DFT results

r2SCAN+rVV10 run on amorphous AlOF (a-AlOF), ligand transfer F* + HI → I* + HF, which hands I to a top Al atom (originally bonded to 4 F and 2 O), A = 1.39 nm² per surface cell (remark: one site of one small amorphous model; the starting site has a lower form) finished: interatomic I-Al distance in the activated complex (bond made by the reaction) = 2.88 angstrom, interatomic H-F distance in the activated complex (bond made by the reaction) = 1.02 angstrom, H-I separation at the saddle point (bond broken in the reaction) = 2.06 angstrom, F-Al interatomic distance at the saddle point, shorter of two bonds the reaction breaks = 2.00 angstrom, F–Al distance at the saddle point, longer of two bonds broken by the reaction = 3.58 angstrom, lower bound on the magnitude of the transition-state imaginary frequency = 22 cm⁻¹